r²SCAN predicts that an In atom (bonded to 4 O and 1 H; to 5 O without the defect; 1.83 Å from the defect) at interstitial H (charge -1; as H on metal; nearest metals Zn at 1.6 Å, In at 1.8 Å, In at 3.4 Å, In at 3.4 Å and Zn at 3.4 Å) in amorphous InGaZnO4 (cooled at 3 K/ps) (remark: such values missed their lab check, which had only other elements; a learned potential made the glass; usually not the lowest form at this charge; includes a lasting rearrangement of the glass) has a quadrupole coupling C_Q of ¹¹⁵In of 359 MHz and a field-gradient asymmetry η of 0.83.